Calculated properties

r2SCAN + T-matrix and Boltzmann transport run on beta-gallium sesquioxide (C2/m, monoclinic), point defect Ca_Ga, octahedral Ga site, -1 charge state, free-carrier scattering neglected, defect concentration 1×10²⁰ cm⁻³ (remark: this method missed its lab check on dopants that give free carriers; the defect's scattering is probably a little low) finished: avg. phonon-defect relaxation rate 1/τ_def (f = 1.5 THz) = 1.3 ns⁻¹, avg. phonon-defect relaxation rate 1/τ_def (f = 2 THz) = 5.1 ns⁻¹, avg. phonon-defect relaxation rate 1/τ_def (f = 3 THz) = 34 ns⁻¹, avg. phonon-defect relaxation rate 1/τ_def (f = 4 THz) = 47 ns⁻¹, avg. phonon-defect relaxation rate 1/τ_def (f = 6 THz) = 51 ns⁻¹